Simulation summary

WMo2 (space group Cmmm), (010) surface, 19.8 Å film | PET-OMAD-S (machine-learned potential) | surface energy: 3.25 J/m2
LaAsO3 (001) (space group #11), t_film = 18.2 Å | BLYP (remark: doubtful: it includes the strain energy of another functional's geometry) | surface energy: 0.34 J/m2
ordered Hf0.5Zr0.5N (11-20) (space group #187), t_film = 4.7 Å | DFT-PBEsol | surface energy: 2.81 J/m2
LiNbO3-type MgSiO3 (11-20), t_film = 9.8 Å | DFT-PBE | surface energy: 1.02 J/m2
BiAuO3 (010) (space group #40), t_film = 13.2 Å | DFT (LDA) (remark: doubtful: it includes the strain energy of another functional's geometry) | surface energy: 0.90 J/m2
hcp Rh (space group P63/mmc), (10-11) surface, 12.3 Å film | DFT-PBEsol | surface energy: 2.53 J/m2
In2AlP3 (11-20) (space group #156), t_film = 4.1 Å | PET-OMat-S (machine-learned potential) | surface energy: 0.51 J/m2
AgInBi (100) (space group #44), t_film = 4.8 Å | DFT-r2SCAN (remark: doubtful: it includes the strain energy of another functional's geometry) | surface energy: 0.40 J/m2
CaMgSi (space group Pnma), (010) surface, 4.4 Å film | DFT-PBEsol | surface energy: 0.97 J/m2
B2 PdCu (space group Pm-3m), (110) surface, 10.7 Å film | EAM (force field) | surface energy: 1.55 J/m2
Pt2Al3 (10-10) (space group #164), t_film = 3.6 Å | DFT-PBEsol | surface energy: 2.13 J/m2
GeC5Si2 (010) (space group #8), t_film = 4.5 Å | PET-OMAD-S (machine-learned potential) | surface energy: 2.34 J/m2
Ta2WMo2 (010) (space group #8), t_film = 9.1 Å | RPBE (remark: doubtful: it includes the strain energy of another functional's geometry) | surface energy: 2.79 J/m2
Bi3SbSe3Te3 (010) (space group #8), t_film = 4.2 Å | SCAN (remark: doubtful: it includes the strain energy of another functional's geometry) | surface energy: 0.24 J/m2
rock-salt ScN (space group Fm-3m), (001) surface, 8.9 Å film | PET-OMAD-S (machine-learned potential) | surface energy: 1.36 J/m2
clinocervantite (SbO2), (001) face, t_film = 14.3 Å | MACE-MPA-0 (machine-learned potential) | surface energy: 1.19 J/m2
In5NAs4 (11-20) (space group #160), t_film = 4.2 Å | PET-MAD-S 1.6 (machine-learned potential) | surface energy: 0.37 J/m2
alpha-CuInSe2 (110), t_film = 4.2 Å | DFT-PBE | surface energy: 0.26 J/m2
LuF3 (11-20) (space group #164), t_film = 3.9 Å | DFT-PBEsol (remark: doubtful: it includes the strain energy of another functional's geometry) | surface energy: 0.19 J/m2
AgBiS2 (11-20) (space group #166), t_film = 6.1 Å | DFT (LDA) | surface energy: 0.76 J/m2
Ni2Au3Al3 (110) (space group #99), t_film = 11.5 Å | DFT-PBE (remark: doubtful: it includes the strain energy of another functional's geometry) | surface energy: 0.98 J/m2
YP (001) (space group #225), t_film = 8.4 Å | DFT (LDA) | surface energy: 0.94 J/m2
rutile TiO2 (100) (space group #136), t_film = 6.9 Å | PET-OMat-S (machine-learned potential) | surface energy: 0.73 J/m2; vs lab value: TiO2 (rutile, P42/mnm): mean surface energy 2.2 J/m² (surface enthalpy)
InTe (101) (space group #140), t_film = 10.8 Å | DFT-PBEsol | surface energy: 0.42 J/m2